{"formula": "Pb3STe2", "sg": "#71", "case": "-1.5% (010) biaxial strain", "xc": "r²SCAN", "remark": "doubtful", "effective mass of electrons [m₀]": 0.17}
{"formula": "Co3Cu5Pt4", "sg": "#156", "case": "under uniaxial strain of +1.5% in the [11-20] direction, other dimensions fixed", "xc": "HISS", "calculated VBM–CBM gap [eV]": 0.0}
{"formula": "V4TiSSe9", "sg": "P3m1", "xc": "r2SCAN+rVV10", "DOS near E_F (about ±0.4 eV) [states/eV per atom]": 0.531, "spin polarization near E_F [%]": 70.82, "max. atomic spin moment m_s [μB]": 1.306}
{"formula": "Kr", "sg": "P63/mmc", "case": "at 0.5 GPa", "xc": "TASK", "hole effective mass (harmonic mean over directions) [m₀]": 2.796}
{"formula": "Ta2Nb2Ir5", "sg": "Immm", "xc": "r²SCAN", "formation energy per atom [eV/atom]": -0.6}
{"formula": "AgS2Te", "sg": "#31", "xc": "HISS+SOC", "DOS near E_F (about ±0.2 eV) [states/eV per atom]": 0.116}
{"formula": "CoCuIrTi", "sg": "#93", "xc": "r²SCAN", "calculated VBM–CBM gap [eV]": 0.0}
{"formula": "BeMgO4Zn2", "sg": "#121", "xc": "GGA-PBEsol", "static ε_r": 8}
{"formula": "MoRu5Si4", "sg": "#123", "xc": "MS-B86bl", "formation energy per atom [eV/atom]": -0.6}
{"formula": "CdInAlSe4", "sg": "I-4", "case": "on the lattice of MgInAlSe4", "xc": "CAM-B3LYP", "calculated smallest direct gap [eV]": 4.876}
{"formula": "Ge2Ni3Si2Zr", "sg": "#6", "case": "sheared by +1.8% between the [010] and [100] axes", "xc": "optB88-vdW", "DOS near E_F (about ±0.2 eV) [states/eV per atom]": 0.392}
{"formula": "PbSnHgSe3", "sg": "Imm2", "xc": "SevenNet-0 (machine-learned potential)", "average volume per atom [Å³/atom]": 27}
{"formula": "K4N8Nb3Ta", "sg": "#81", "xc": "r²SCAN", "a [Å]": 5.838, "cell parameter along the c axis [Å]": 8.604, "density ρ [g/cm³]": 4.123, "average nearest-neighbor distance [Å]": 2.172}
{"formula": "Pb7STe6", "sg": "#12", "case": "-0.5% (001) biaxial strain", "xc": "GGA-PBEsol", "average volume per atom [Å³/atom]": 32}
{"formula": "wurtzite BP", "case": "sheared by +2.25% between the [1-100] and [11-20] axes", "xc": "rSCAN", "hole effective mass (harmonic mean over directions) [m₀]": 0.340, "E_strained − E_unstrained [meV per atom]": 3.430, "shear stress [GPa]": 4.199}
{"formula": "Ga5N2PAs2", "sg": "R3m", "case": "-0.8% biaxial strain in the (0001) plane", "xc": "r²SCAN", "DOS near E_F (about ±0.2 eV) [states/eV per atom]": 0.055, "E_strained − E_unstrained [meV per atom]": 1.487, "mean in-plane normal stress in the tension-positive convention [GPa]": -1.674}
{"formula": "Zr4V4SiGe3", "sg": "Pm", "xc": "PET-OMAD-S (machine-learned potential)", "shear modulus (VRH average) [GPa]": 81.20, "Hill-averaged Young's modulus [GPa]": 205.4, "ν_H": 0.265, "longitudinal wave velocity of the polycrystalline aggregate [km s⁻¹]": 6.058, "transverse acoustic velocity v_T in polycrystalline form [km s⁻¹]": 3.426, "Debye temperature from elastic constants [K]": 447.4}
{"formula": "Cr3Ge5Se2Te6", "sg": "#8", "xc": "GGA-PBEsol", "average volume per atom [Å³/atom]": 23}
{"formula": "W3GaC2", "sg": "P63/mmc", "xc": "LDA", "remark": "doubtful: it includes the strain energy of another functional's geometry", "formation energy per atom [eV/atom]": 0.1}
{"formula": "BiLu", "sg": "#221", "xc": "SCAN", "DOS near E_F (about ±0.2 eV) [states/eV per atom]": 0.783}
{"formula": "BaMnWO6", "sg": "P312", "xc": "MACE-MPA-0 (machine-learned potential)", "lowest zone-center optical phonon frequency (negative if imaginary) [cm⁻¹]": 87.42}
{"formula": "O10Sn3Sr4", "sg": "#139", "case": "+1.6% (100) biaxial strain", "xc": "r²SCAN", "cell parameter along the c axis [Å]": 29.30, "density ρ [g/cm³]": 5.887, "average nearest-neighbor distance [Å]": 2.191, "shortest O nearest-neighbour distance [Å]": 2.018, "longest center-to-vertex distance in the O coordination polyhedron [Å]": 2.077, "strain along the (100) plane normal [%]": -0.824}
{"formula": "Al3As2GaP2", "sg": "#6", "xc": "GGA-PBEsol", "remark": "doubtful", "hole effective mass (harmonic mean over directions) [m₀]": 0.267}
{"formula": "GeHg2P4Si", "sg": "#82", "xc": "HSE", "calculated smallest direct gap [eV]": 1.465}